Computed values

Formula, Space group, System, Method, Remark, Result
amorphous Zr2Al2O7, -, "reaction Al-O + H2 → Al-H + H-O of one molecule with one Al-O bond, at one 1.81 Å bond picked for a low product, with the attacked Al bonded to 5 O, and the leaving O to 2 Al and 1 Zr at angles of 104° and 136° to the bond", rev-vdW-DF2 on r2SCAN+rVV10 geometries, the same calculation in r2SCAN+rVV10 missed its lab check on reaction energies; a learned potential made the glass; other bonds change too; the search is unsure in glasses with a metal; the attacked bond doesn't fully break, "reaction energy (from the free gas and the empty glass, negative if favourable) 1.00 eV"
"HfO2(-111) (monoclinic, hydroxylated, terminal OH 2.3/nm², bridging OH 2.3/nm²)", -, "band of the Hf-O stretch of OH bonded to two Hf (mixed with the bend of OH bonded to two Hf; the higher in wavenumber of 2 such; one mode per cell) at the reacting site before the step O-H* + O-HfCl3* → (O)2HfCl2* + HCl (earlier: HfCl4 binds at O-H and loses Cl as HCl), supercell cross-section 1.3 nm²", rev-vdW-DF2, "not checked against measurements; less sure, as it couples to atoms that were held", "infrared intensity (per cell, field normal to the surface) 0.2 km/mol"
the reactant complex of the gas-phase protolysis WBr5 + PH3 → W(PH2)Br4 + HBr, -, doublet, ωB97M-V//ωB97X-D3(BJ), not checked against measurements; strong spin-orbit coupling is left out, enthalpy at 298 K relative to the separated reactants -73.6 kJ/mol
α-Al2O3, R-3c, "C on O's site next to interstitial Cu, charge 0, spin 1/2, about C1 symmetry, nucleus: Al with 5 O at 1.87 to 2.04 Å and 1 C at 1.97 Å, 3.55 Å from the atom with the most spin", DD-PBE0 on HSE06 geometries, -, quadrupole coupling eQVzz/h of ²⁷Al -13.5 MHz; net spin on the atom (in its Voronoi cell) 0.019 electrons
hydroxylated β-Ga2O3(010) surface with 5.8 terminal and 5.8 bridging OH groups per nm², -, "O atom (in CH3O3S; bonded to S; accepting an H bond from O; one of 2 alike) of the adsorbed product of the step OH* + MeSO3H → O3SMe* + H2O, surface coverage 0.73 nm⁻²", HSE06 ΔSCF on r2SCAN+rVV10 geometries, "its lab check passed, but had no case like this; the product may have lower forms", "core-level O 1s binding energy (from the vacuum level of the adsorbate-free surface, calibrated to one measured line) 536.96 eV; core-level O 1s binding-energy shift (relative to the substrate's own line) 1.21 eV"
monoclinic HfO2(010) between TiN(001) electrodes, -, O atom (bonded to 1 Mg at 2.05 Å and 3 Hf at 2.11 to 2.19 Å; bonded to the added Mg; 4.3 Å into the monoclinic HfO2(010) from the electrode's outer plane) at Mg on Hf's site (3.2 Å into the monoclinic HfO2(010) from the electrode's outer plane) in a stack, r2SCAN ΔSCF, "atoms' shifts narrowly missed their lab check; one small model of the interface; the stack has a lower, rebuilt form; the oxide's binding energies are probably too high", "core-level O 1s binding energy (from the Fermi level, calibrated to one measured line) 531.34 eV"
"B/La co-substituted AlN in the layered hexagonal phase, kept flat, with cation-site fractions of 4.17% and 4.17%, respectively", -, "no applied stress, one SQS realization with cell contents Al44B2La2N48", r2SCAN meta-GGA, not checked against measurements, energy relative to the wurtzite phase 306.5 meV per formula unit
amorphous In-Zn oxide (In:Zn = 2:1), -, "In atom (bonded to 6 O; 2.64 Å from the defect) at interstitial H (charge +1; as a hydroxyl; nearest metals Zn at 2.4 Å, In at 2.6 Å, Zn at 2.8 Å, In at 2.9 Å and In at 2.9 Å)", HSE06 on r2SCAN geometries, "such values missed their lab check, which had only other elements; a learned potential made the glass", quadrupole coupling C_Q of ¹¹⁵In -177 MHz
O vacancy with added NH near the interface of Al2O3 on cation-terminated In0.5Ga0.5As(001), -, "0.1 Å below interface 1 on the In0.5Ga0.5As side, top Al2O3/cation-terminated In0.5Ga0.5As(001) interface", HISS, one site in one model; shallow levels aren't counted; includes a wider rearrangement of the stack, stable charge across the gap of In0.5Ga0.5As 0.00 e
T-phase (P42/nmc) Hf0.5Zr0.5O2 (100) film with 8 layers of metal ions and vacuum on both sides, -, "alternating Hf/Zr planes, coverage of 3 O_ads (peroxo) per 37 Å² per side, indexed to a 3.6 × 3.6 × 5.2 Å cell", r2SCAN+rVV10, not checked against measurements; it may have no barrier to the lower form; only metastable, effective coordination number in cation layer 1 (counted from the face with the higher vacuum level) 6.8; effective coordination number in cation layer 2 (counted from the face with the higher vacuum level) 7.1; effective coordination number in cation layer 3 (counted from the face with the higher vacuum level) 6.8; effective coordination number in cation layer 4 (counted from the face with the higher vacuum level) 6.8; effective coordination number in cation layer 5 (counted from the face with the higher vacuum level) 6.8; effective coordination number in cation layer 6 (counted from the face with the higher vacuum level) 7.2
GaN, -, "tungsten-for-gallium substitution, charge +2, spin 1/2, about Cs symmetry, nucleus: N with 1 W at 1.94 Å and 3 Ga at 2.03 Å, 1.94 Å from the atom with the most spin", DD-PBE0 on HSE06 geometries, -, isotropic ¹⁴N hyperfine coupling a -2.64 MHz; axial ¹⁴N hyperfine coupling b (A∥ = a + 2b) 2.61 MHz; quadrupole coupling eQVzz/h of ¹⁴N 0.71 MHz; net spin on the atom (in its Voronoi cell) 0.053 electrons
Ga-Y co-doped wurtzite AlN with 4.17% Ga and 4.17% Y on the cation sites, -, "zero external stress, single Al44Ga2Y2N48 SQS cell, lowest-lying free (unconstrained) switching path found, 48-f.u. cell", DFT-LDA, not checked against measurements, switching barrier 87.2 meV per formula unit
Si2H6* → SiH3SiH2* + H* on Si-terminated C54-TiSi2(111) with preadsorbed C6H6 at 1.7 nm⁻², -, cell cross-section 1.82 nm^2, harmonic transition-state theory on rev-vdW-DF2, this method missed its lab check on clean surfaces' barriers; an adsorbed state may be short-lived; it may split as it lands, log10 of the forward rate constant in s⁻¹ (200 °C) 11.2; log10 of the forward rate constant in s⁻¹ (300 °C) 11.5; log10 of the forward rate constant in s⁻¹ (400 °C) 11.6
ZnO, -, "defect pair of a silver-for-zinc substitution and a lithium interstitial defect, charge +1, spin 1/2, about Cs symmetry, nucleus: Ag with 4 O at 2.03 to 2.38 Å and 1 Li at 2.60 Å, part of the defect and with the most spin", PBEsol on HSE06 geometries, -, net spin on the atom (in its Voronoi cell) 0.275 electrons
Zn_n cluster (n = 6) on a 4H-SiC(0001) slab with all top Si atoms singly H-terminated, -, "minimum-energy configuration found, non-reacted with the surface", HSE06+D3(BJ)//r2SCAN+rVV10, "the same calculation in r2SCAN+rVV10 missed its lab check; a larger cell may hold a lower, longer shape", binding energy per atom against isolated adatoms (positive if bound) 0.17 eV; binding energy per atom against free atoms (positive if bound) 0.41 eV; energy to split into adsorbed clusters of 4 and 2 atoms 0.41 eV
GaAs, -, "defect pair of arsenic on the gallium site and a magnesium-for-gallium substitution, net charge -1 e", r2SCAN meta-GGA, "such values missed their lab check, which had only other elements; one k-point can split like atoms by about 0.3 eV", initial-state Ga 2p binding-energy shift from the perfect crystal (mean over 2 atoms 3.5 Å from the defect's centre) -0.35 eV; initial-state Ga 2p binding-energy shift from the perfect crystal (mean over 2 atoms 5.2 Å from the defect's centre) -0.13 eV; initial-state Ga 2p binding-energy shift from the perfect crystal (mean over 2 atoms 5.4 Å from the defect's centre) -0.28 eV; initial-state Ga 2p binding-energy shift from the perfect crystal (one atom 5.9 Å from the defect's centre) -0.13 eV
reaction Si2Cl6* → SiCl2SiCl3* + Cl* on Ni-terminated δ-Ni2Si(100) (axes b < a < c) precovered with 1.9 CH2CHCH2 per nm², -, cell cross-section 1.05 nm^2, harmonic transition-state theory on optB88-vdW//rev-vdW-DF2, "the same calculation in rev-vdW-DF2 missed its lab check on clean surfaces' barriers; any barrier to entering the layer is left out; the saddle is mainly another motion than the bond's breaking; may be too fast, as any rise to the separated fragments isn't counted", "log10 of the reaction probability per collision from the gas (300 °C, if the layer doesn't block it) 0.0"
NbAl3, I4/mmm, "He bound to the Al vacancy, lowest in energy of the symmetry-distinct Al sites", PBEsol on rescaled r2SCAN geometries, not checked against measurements, log10 of the vacancies per host atom needed to trap half of the He (100 °C) -30.6; log10 of the vacancies per host atom needed to trap half of the He (400 °C) -17.3; log10 of the vacancies per host atom needed to trap half of the He (800 °C) -11.2
O vacancy with added H and F near the interface of amorphous SiO2 on amorphous InGaZnO4, -, "d_int = 1.6 Å (in a-SiO2, from interface #1)", HSE06 hybrid DFT, one site in one model; not checked against measurements, binding energy (positive if bound) relative to a free H atom and a free F atom (charge 0 before and after) 7.59 eV
Nb in place of one Co atom 0.1 Å below the Co/Si-terminated CoSi(100) surface, -, -, rev-vdW-DF2, this method missed its lab check on pure metals, "segregation energy (from the like site 4.3 Å deep, negative if this site is favored) -1.42 eV"
Y-doped monoclinic ZrO2 (P21/c) with Y on 12.5% of cation sites and charge-compensating vacancies on 3.12% of O sites, -, "in-plane lattice fixed to the polar phase's (001) plane at -2% biaxial strain, most stable orientation of this phase, one Zr28Y4O62 special quasirandom structure", r2SCAN+rVV10, not checked against measurements; a more distorted form of the stress-free polar phase is lower, energy relative to the polar Pca21 film -18.9 meV per formula unit
CdTe, -, "defect pair of a chlorine-for-tellurium substitution and an indium-for-cadmium substitution, 0 charge state, C_3v configuration", RPBE at r2SCAN's lattice, -, "mean distance from Cl to 3 Cd neighbours (for the defect's Cl, 64-site cell, one k-point) 2.786 Å"
amorphous In-Ga-Zn-O (In:Ga:Zn = 2:1:3), -, "O atom (of a hydroxyl; neighbours Zn at 1.89 Å (which has 4 O), Zn at 2.04 Å (5 O), In at 2.30 Å (6 O); H at 0.970 Å; 0.97 Å from the defect) at interstitial H (charge +1; as a hydroxyl; nearest metals Zn at 2.3 Å, Zn at 2.4 Å, Ga at 2.5 Å, In at 2.9 Å and In at 2.9 Å), smeared by 1 eV, energy axis anchored to the peak position measured for ZnO", r2SCAN with half a core hole, such values missed their lab check; a learned potential made the glass, onset of the O K-edge absorption (where the cross-section reaches 0.25 Mb) 534.34 eV; centroid of the O K-edge absorption (over 528 to 548 eV) 540.42 eV; peak energy of the O K-edge absorption (1st of 4 peaks) 536.5 eV; peak energy of the O K-edge absorption (2nd of 4 peaks) 539.5 eV; peak energy of the O K-edge absorption (3rd of 4 peaks) 542.1 eV; peak energy of the O K-edge absorption (4th of 4 peaks) 545.3 eV
C_i near SiO2/4H-SiC on the polar (0001) and (0001̄) faces (model 3), -, "SiO2/4H-SiC interface #2 (C-face, (000-1)), 5.0 Å on the amorphous SiO2 side, neighbours 1 O + 1 Si for q = +2 and 1 O + 2 Si for q = -2", HSE06 hybrid DFT, one site in one model; one charge is only metastable; includes a wider rearrangement of the stack; the defect moves or rebonds away from this site; this method missed its lab check, transition level above valence band of 4H-SiC (-1/-2) 4.53 eV; transition level below conduction band of 4H-SiC (-1/-2) -1.40 eV; transition level above valence band of amorphous SiO2 (-1/-2) 7.03 eV; transition level below conduction band of amorphous SiO2 (-1/-2) 0.44 eV